Within r2SCAN+rVV10, the band of the Si-H stretch of SiH2 bonded to two Si (4 modes per cell) at the reacting site before the step H* + H* → H2(g) (with both atoms from the first of two neighbouring top atoms that aren't dimerised (SiH-H and SiH-H); each site atom also has an outer H) on Si(001)-(2×1):H surface (2.4 nm² per periodic cell) is found to have a mean bond distance of the stretching bonds of 1.490 angstrom and a bond-projected interatomic force constant in Cartesian coordinates of 16.1 eV/Å².
The band of the Si-Cl stretch of Cl bonded to Si (one mode per cell) at the reacting site before the step Cl* + H* → HCl(g) (with both atoms from the first of two neighbouring top atoms that aren't dimerised (SiH-Cl and SiH-H); each site atom also has an outer H) on otherwise H-covered Ge(001)-2×1, with its top layer of Si (2.6 nm² cell) was studied in rev-vdW-DF2, where its mean bond distance of the stretching bonds equals 2.091 angstrom.
Within rev-vdW-DF2, the band of the symmetric C-H stretch of CH2 bonded to C and S (one mode per cell) at the reacting site after the step EtSH → SEt* + H* (EtSH dissociates at a bond to H) on bare Ru(0001) (1.0 nm² cell) (remark: the product may have lower forms) is found to have a mean bond distance of the stretching bonds of 1.102 angstrom.
Within rev-vdW-DF2, the band of the Hf-Cl stretch of Cl bonded to Hf (mixed with the skeletal bend at Hf bonded to seven O; 2 modes per cell) at the reacting site after the step O-HfCl3* + H2O → O-HfCl2(OH)* + HCl (earlier: HfCl4 binds at O-H and loses Cl as HCl) on hydroxylated m-HfO2(-111) (2.3 terminal OH and 2.3 μ-OH per nm²) (1.3 nm² per periodic cell) (remark: the product may have lower forms) is found to have a mean bond distance of the stretching bonds of 2.358 angstrom.
Within rev-vdW-DF2, the band of the O-H stretch of weakly hydrogen-bonded OH bonded to Si (the higher in wavenumber of 2 such; one mode per cell) at the reacting site before the step O-MoCl4* + H2O → O-MoCl3(OH)* + HCl (earlier: MoCl5 binds at O-H and loses Cl as HCl) on hydroxylated α-cristobalite SiO2(101) (single silanols, 4.9 OH/nm²) (1.6 nm² per periodic cell) is found to have a mean bond distance of the stretching bonds of 0.981 angstrom.
The band of the O-H stretch of weakly hydrogen-bonded OH bonded to Al (the higher in wavenumber of 2 such; one mode per cell) on AlN(0001), with OH on three in four of the top Al atoms and H2O on the rest (1.0 nm² cell) was studied in r2SCAN+rVV10 (remark: the slab has an unscreened polarization field), where its mean bond distance of the stretching bonds equals 0.962 angstrom and its hydrogen-bonded H···O separation equals 2.43 angstrom.
Within PBEsol, the band of the symmetric N-H stretch of weakly hydrogen-bonded NH2 bonded to Si (2 modes per cell) at the reacting site before the step N-H* + SiMe2(NMe2)2 → N-SiMe(NMe2)2* + CH4 on NH2/NH-terminated β-Si3N4(0001) (6.0 NH2 nm⁻², 6.0 NH nm⁻²) (1.5 nm² per periodic cell) is found to have a mean bond distance of the stretching bonds of 1.023 angstrom.
The band of the O-H stretch of hydrogen-bonded OH bonded to two Al and Hf (the lower in wavenumber of 2 such; one mode per cell) at the reacting site after the step O-HfCl3* + H2O → O-HfCl2(OH)* + HCl (earlier: HfCl4 binds at O-H and loses Cl as HCl) on hydroxylated α-Al2O3(0001), with 15.3 bridging OH per nm² (1.4 nm² cell) was studied in r2SCAN+rVV10 (remark: the product may have lower forms), where its mean bond distance of the stretching bonds equals 0.986 angstrom, its bond-projected interatomic force constant in Cartesian coordinates equals 38.7 eV/Å² and its hydrogen-bonded H···O separation equals 2.03 angstrom.
Within PBEsol, the band of the O-H stretch of OH bonded to three In (3 modes per cell) at the reacting site before the step O-H* + HfCl4 → O-HfCl3* + HCl on hydroxylated bixbyite In2O3(111), with 3.4 bridging OH per nm² (1.8 nm² cell) is found to have a mean bond distance of the stretching bonds of 0.974 angstrom.
Within r2SCAN+rVV10, the band of the Ge-H stretch of GeH bonded to two Ge and Si (mixed with the Ge-H stretch of GeH bonded to Ge and two Si; one mode per cell) on Si0.5Ge0.5(100), with OH on each dimer's Si and H on its Ge, on alternate sides of the row (1.2 nm² cell) (remark: one random arrangement of the alloy) is found to have a mean bond distance of the stretching bonds of 1.543 angstrom, a bond-projected interatomic force constant in Cartesian coordinates of 14.8 eV/Å² and a participation of the named motion in the band of 55 %.
Within r2SCAN+rVV10, the band of the Ti-F stretch of F bonded to Ti (one mode per cell) on fluorinated anatase TiO2(101), with 5.2 terminal F and 5.2 bridging F per nm² (1.2 nm² per periodic cell) is found to have a mean bond distance of the stretching bonds of 1.744 angstrom.
Within PBEsol, the band of the symmetric Zn-F stretch of F bonded to two Zn (mixed with the skeletal bend at Zn bonded to two F and two O; 4 modes per cell) on fluorinated wurtzite ZnO(10-10), with 11.9 F per nm² (1.3 nm² per periodic cell) is found to have a mean bond distance of the stretching bonds of 1.943 angstrom.